First-principles data

1. orthorhombic Hg$_3$La$_2$ (Cmcm, #63): DFT-r2SCAN density 10.37 g/cm³, energy above competing phases 30 meV/atom, cohesive energy 2.41 eV/atom, states at Fermi level 0.76 per eV per atom
2. calcium hexafluorosilicate (Fm-3m, no. 225): DFT-r2SCAN density 2.49 g/cm³, energy above competing phases 5 meV/atom, cohesive energy 5.24 eV/atom [experiment: CaSiF6 (phase not stated): density 2.662 g/cm³ (290.7 K)]